{"compound": "F-43m InP containing 6.1×10²⁰ cm⁻³ of Ge_P defects (3.12% of P sites)", "system": "periodic array of neutral dopants, at the undoped r2SCAN+rVV10 lattice, no spin-orbit coupling", "method": "HSE06 on r²SCAN geometries", "remark": "not checked against measurements", "Fermi level below the valence band edge (undoped host with as many holes in jellium) [eV]": 0.185}
{"compound": "Mo(321) with adsorbed MoOI2", "method": "detailed balance with unit sticking on r²SCAN+rVV10//rev-vdW-DF2", "remark": "the same calculation in rev-vdW-DF2 missed its lab check on binding energies; a bond is so stretched that an adsorbate may be little more than its pieces; some starts fell apart, so it may be short-lived", "log10 of the desorption rate constant in s⁻¹ (200 °C)": -63.8, "log10 of the desorption rate constant in s⁻¹ (300 °C)": -49.4, "log10 of the desorption rate constant in s⁻¹ (400 °C)": -39.4}
{"compound": "amorphous Ga-Zn oxide (Ga:Zn = 5:1)", "system": "O atom (bonded to 2 Ga and 1 Zn; 3.10 Å from the defect) at an O vacancy holding one H (charge -1; as H on metal; the missing O was bonded to 2 Ga and 2 Zn; nearest metals Ga at 1.4 Å, Ga at 1.7 Å, Ga at 2.1 Å, Ga at 3.0 Å and Ga at 3.6 Å)", "method": "LAK on r²SCAN geometries", "remark": "such values missed their lab check; a learned potential made the glass; metals trap two of the electrons, and in HSE06 such forms are almost never as stable as charge +1", "quadrupole coupling C_Q of ¹⁷O [MHz]": 5.64}
{"compound": "Al2O3(0001) (α phase, clean surface)", "system": "ordered monolayer of the sulfonic acid C8H18O3S (R-SO3H → RSO3* + H*, R = octyl, H* on a surface anion), 5.11 molecules per nm², 1 per cell", "method": "optB88-vdW on rev-vdW-DF2 geometries", "remark": "this kind of calculation missed its lab check; such changes were mostly too negative", "change in work function on coating (the step in the vacuum level, with no band bending) [eV]": -2.10}
{"compound": "tetragonal (P42/nmc) HfO2 with Y on 6.25% of the cation sites, compensating vacancies on 1.56% of the O sites and uncompensated vacancies on 1.56% of the O sites", "system": "stress-free, one quasi-random Hf30Y2O62 cell", "method": "r²SCAN+rVV10", "remark": "the tetragonal cell is distorted, and is tetragonal only on average; the atoms moved further after the cell was relaxed, which leaves some stress", "density [g/cm³]": 10.224, "effective polar phonon frequency [cm-1]": 234}
{"compound": "gas-phase reaction Te(NHMe)2 → TeH(NHMe) + HN=CH2", "method": "CCSD(T)//PBE0-D3(BJ)", "remark": "not checked against measurements", "activation enthalpy at 298 K (one step) [kJ/mol]": 193.4}
{"compound": "interstitial Cl in amorphous In-Ga-Zn oxide (In:Ga:Zn = 2:1:1)", "system": "at a site where it rests at charge -1 as a chloride ion, with Cl bonded to Zn at 2.31 Å, In at 2.71 Å, In at 2.88 Å, In at 2.98 Å, Fermi level at the conduction band minimum, against ½Cl2", "method": "DD-PBE0", "remark": "a learned potential made the glass; not checked against measurements; one site in one model", "formation energy (charge -1) [eV]": -1.83}
{"compound": "wet-chemical oxidation of the Ge-Ge bond in a GeH2(OH)-GeH3 cluster representing germanium by aqueous HO2⁻", "system": "3 further explicit waters, etchant at 1 mol/L, an alternative to the lowest path found, multistep oxidation", "method": "ωB97M-V/SMD//B3LYP-D4", "remark": "this method missed its lab check; rough, as a constrained structure stands in for a saddle; ωB97M-V's barriers for Ge and SiGe are far above those from measured etch rates", "Gibbs energy barrier at 25 °C (largest rise from the reactants or any minimum reached first) [kJ/mol]": 93.0}
{"compound": "m-ZrO2(-111) hydroxylated with 4.5 bridging OH nm⁻²", "system": "HfCl4 adsorbed on a full inhibitor layer of butylphosphonic acid (bound by BuPO3H2 + OH* → PC4H10O3* + H2O; 4.5 per nm²), less one molecule per cell,, 1.33 nm² cell, gas at 10 Pa", "method": "transition-state theory on optB88-vdW//r²SCAN+rVV10", "remark": "not checked against measurements; a better pose may have been missed; the reference layer relaxed to a lower form; with estimated vibrations", "log10 of the equilibrium fractional coverage by the intact molecule, ignoring reactions (250 °C)": -6.5}
{"compound": "gaseous BMe(NH2)", "system": "name: amido(methyl)boron", "method": "ωB97X-D3(BJ)", "Hirshfeld charge on the B atom [e]": 0.08, "Hirshfeld charge on the methyl ligand [e]": -0.08, "Hirshfeld charge on the amido ligand [e]": 0.00, "Hirshfeld spin population on the B atom": 0.77, "Hirshfeld spin population on the methyl ligand": 0.12, "Hirshfeld spin population on the amido ligand": 0.11}
{"compound": "bare (100) face of TiN", "system": "surface N atom (bonded to 5 Ti, and to Mo of the adsorbate; 0.1 Å below the adsorbate-free surface's top heavy atom) beside intact adsorbed MoO2Cl2, coverage 0.86 per nm²", "method": "r²SCAN on r²SCAN+rVV10 geometries", "Bader charge of N (ground state) [e]": -1.72, "Bader charge of N (with the core hole, counting its charge) [e]": -1.47}
{"compound": "amorphous Ga2O3 (a-Ga2O3)", "system": "Ga atom (bonded to 5 O; 3.97 Å from the defect) at an O vacancy (charge 0; the missing O was bonded to 3 Ga; nearest metals Ga at 1.7 Å, Ga at 1.9 Å, Ga at 3.1 Å, Ga at 3.2 Å and Ga at 3.7 Å)", "method": "LAK on r²SCAN geometries", "remark": "such values missed their lab check; a learned potential made the glass; includes a lasting rearrangement of the glass", "quadrupole coupling C_Q of ⁷¹Ga [MHz]": -20.2}
{"compound": "amorphous InGaZnO4 (a-InGaZnO4)", "system": "O atom (bonded to 2 Ga and 1 Zn; to 1 Ga and 2 Zn without the defect; 3.70 Å from the defect) at interstitial H (charge +1; as a hydroxyl; nearest metals Ga at 2.3 Å, Zn at 2.4 Å, Zn at 2.6 Å, In at 2.8 Å and In at 2.8 Å)", "method": "r²SCAN", "remark": "such values missed their lab check; a learned potential made the glass; includes a lasting rearrangement of the glass; the sign means little, as η is near 1", "quadrupole coupling C_Q of ¹⁷O [MHz]": 4.54, "field-gradient asymmetry η": 0.90}
{"compound": "CH3NH2 adsorbed on Si-terminated Mo3Si(110)", "method": "r²SCAN+rVV10//rev-vdW-DF2", "remark": "the same calculation in rev-vdW-DF2 missed its lab check on binding energies", "harmonic free energy of adsorption at 10 Pa (200 °C) [eV]": -0.06, "harmonic free energy of adsorption at 10 Pa (300 °C) [eV]": 0.19, "harmonic free energy of adsorption at 10 Pa (400 °C) [eV]": 0.44}
{"compound": "CHF3 on clean anatase TiO2(101)", "system": "coverage 0.86 per nm², intact", "method": "r²SCAN+rVV10", "net Bader charge on the adsorbate [e]": -0.01, "vacuum level shift on adsorption [eV]": 0.09}
{"compound": "unsupported (001) nanosheet comprising 6 cationic layers of orthorhombic Pca21-HfO2", "system": "polar axis c, with 1 × (O replaced by NH) on each face per 26 Å² cell, faces named by its polarization as cut", "method": "r²SCAN+rVV10", "remark": "not checked against measurements; the film left that phase as it relaxed, and what it became depends on the search; sensitive to the arrangement of H; the k-mesh can miss a band edge", "ionisation energy (polarization's positive face) [eV]": 5.70, "ionisation energy (polarization's negative face) [eV]": 5.70, "electron affinity (polarization's positive face) [eV]": 2.34, "electron affinity (polarization's negative face) [eV]": 2.34, "calculated band gap (counting any surface states) [eV]": 3.35}
{"compound": "Al0.67Sc0.33N constrained to the flat-layered hexagonal structure and containing 18.8% Ca on a cation basis plus compensating V_N on 6.25% of the N sublattice", "system": "stress-free, one quasi-random Al23Sc16Ca9N45 cell", "method": "r²SCAN+rVV10", "effective coordination number of N": 3.9, "mean bond length of N [Å]": 2.031}
{"compound": "reaction Ti(N(CH3)2)2(Cp)* → Ti(N(CH3)2)(Cp)* + N(CH3)2* on Al-terminated γ-TiAl(110)", "method": "optB88-vdW//rev-vdW-DF2", "remark": "this method puts whole depositions too far uphill", "reaction energy (each species adsorbed separately) [eV]": -0.28}
{"compound": "clean W(110) vs. a-Si3N4, σ(NH2) = 4.3 nm⁻², σ(NH) = 4.3 nm⁻²", "system": "initial uptake of tetrakis(dimethylamido)molybdenum after the inhibitor acetic acid (100 Pa; a full layer wherever it stays), precursor at 10 Pa", "method": "transition-state theory on r²SCAN+rVV10 (no better than guessing on published processes)", "remark": "this method missed its lab check on sticking probabilities; first steps on ideal surfaces, not a film's selectivity; one patch of a glass that a learned potential made; the reference surface relaxed to a lower form; the slab has a lower form; this approach missed its lab check on selectivity; uptake on Si3N4 may be too low; uptake on W(110) is rough", "log10 of the uptake rate on W(110) over that on Si3N4 (150 °C)": -38.2, "log10 of the uptake rate on W(110) over that on Si3N4 (250 °C)": -31.6, "log10 of the uptake rate on W(110) over that on Si3N4 (350 °C)": -27.0}
{"compound": "a-SiO2 (4.1 OH/nm²)", "system": "reacted C2H4 (inserted into a surface Si-O bond), coverage 0.69 per nm²", "method": "r²SCAN on r²SCAN+rVV10 geometries", "remark": "one small patch, and a learned potential made the glass; the surface is metastable, as it has a lower form; other products may be lower", "shift of the vacuum level by the adsorbate (relative to the adsorbate-free surface) [eV]": -0.33}
{"compound": "La2Rh3Si5", "space_group": "Ibam", "system": "r2SCAN structure, axes c < a < b", "method": "r²SCAN", "ballistic conductance per area (across the (111) plane) [×10¹⁵ S/m²]": 0.324}
{"compound": "the reaction TaI5* + SiH3* → TaI4* + SiH3I* on Si-terminated TaSi2(10-12)", "method": "rev-vdW-DF2", "remark": "this method puts whole depositions too far uphill", "reaction energy (each species adsorbed separately) [eV]": 0.15}
{"compound": "gaseous GaCl", "system": "name: gallium monochloride", "method": "ωB97M-V//ωB97X-D3(BJ)", "vertical ionization energy [eV]": 9.99}
{"compound": "isolated system of two neutral nickel atoms", "system": "lowest electronic state found, relative to the separate atoms", "method": "scalar-relativistic Hartree-Fock", "remark": "not checked against measurements", "interaction energy (0.25 Å apart) [eV]": 8305.9, "interaction energy (0.3 Å apart) [eV]": 5374.8, "interaction energy (0.35 Å apart) [eV]": 3671.5, "interaction energy (0.4 Å apart) [eV]": 2525.2, "interaction energy (0.45 Å apart) [eV]": 1721.9, "interaction energy (0.5 Å apart) [eV]": 1198.9}
{"compound": "gas-phase reaction Ru(chd)(CO)2 + SiH3OH → RuH(OSiH3)(chd)(CO)2", "system": "second reactant: a molecular model of a lone silanol, in its smallest model; surface modeled: silica; chd: 1,3-cyclohexadiene", "method": "transition-state theory with Eckart tunneling on PW6B95-D3(BJ)//ωB97X-D3(BJ)", "remark": "not checked against measurements", "log10 of the rate constant in cm³ molecule⁻¹ s⁻¹ (100 °C, high-pressure limit)": -27.2, "log10 of the rate constant in cm³ molecule⁻¹ s⁻¹ (200 °C, high-pressure limit)": -24.8, "log10 of the rate constant in cm³ molecule⁻¹ s⁻¹ (300 °C, high-pressure limit)": -23.1, "log10 of the rate constant in cm³ molecule⁻¹ s⁻¹ (400 °C, high-pressure limit)": -21.9}
{"compound": "isolated system of two neutral cesium atoms", "system": "lowest electronic state found, spin-unrestricted", "method": "scalar-relativistic r²SCAN", "expectation value of S² (3.75 Å apart)": 0.17, "expectation value of S² (4 Å apart)": 0.20}
{"compound": "C3H6O3 in aqueous solution", "system": "singlet, protonated at alcohol O and carboxyl O; ligand, in any protonation state: L-lactate", "method": "B3LYP-D4/C-PCM with no outer waters", "highest harmonic wavenumber [cm-1]": 3783}
{"compound": "gas-phase reaction HCl + Si(OSiH3)3 → H + SiCl(OSiH3)3", "system": "second reactant: a molecular model of an E′ centre, which is a threefold Si with an unpaired electron; surface modeled: silica", "method": "PW6B95-D3(BJ)//ωB97X-D3(BJ)", "remark": "not checked against measurements", "reaction enthalpy at 298 K [kJ/mol]": -66.5}
{"compound": "amorphous phase of In-Ga-Zn-O with 5:1:3 cation stoichiometry", "system": "O atom (bonded to 3 In and 1 Zn at 2.12 to 2.23 Å), defect-free, quenched sample 2", "method": "r²SCAN", "remark": "such values missed their lab check; a learned potential made the glass", "quadrupole coupling C_Q of ¹⁷O [MHz]": 2.89, "field-gradient asymmetry η": 0.85}
{"compound": "diffusion of the Si self-interstitial along the Σ9 (221)[1-10] symmetric tilt grain boundary in fluorite CoSi2", "method": "GGA-PBEsol", "remark": "not checked against measurements; a path might leave an antisite behind", "migration barrier (along [11-4]) [eV]": 1.50}
{"compound": "reaction H2* + O* → OH* + H* on W(110)", "method": "harmonic transition-state theory on r²SCAN+rVV10//rev-vdW-DF2", "remark": "the same calculation in rev-vdW-DF2 missed its lab check on barriers", "log10 of the forward rate constant in s⁻¹ (200 °C, per site at unit coverages)": 1.5, "log10 of the forward rate constant in s⁻¹ (300 °C, per site at unit coverages)": 3.5, "log10 of the forward rate constant in s⁻¹ (400 °C, per site at unit coverages)": 4.8, "log10 of the backward rate constant in s⁻¹ (300 °C, per site at unit coverages)": 6.5}
{"compound": "Mg2Ir5B2As", "space_group": "P4/mbm", "system": "r2SCAN structure", "method": "r²SCAN", "ballistic conductance per area (across the (001) plane) [×10¹⁵ S/m²]": 0.656, "ballistic conductance per area (across the (100) plane) [×10¹⁵ S/m²]": 0.293, "ballistic conductance per area (across the (110) plane) [×10¹⁵ S/m²]": 0.291, "ballistic conductance per area (across the (101) plane) [×10¹⁵ S/m²]": 0.630, "ballistic conductance per area (across the (111) plane) [×10¹⁵ S/m²]": 0.609}